Computed values

When the (001) surface plane of ZrB<sub>12</sub> (zirconium dodecaboride) (Fm-3m) (11.1-Å-thick slab) is calculated with r2SCAN, the electron work function is 5.27 eV.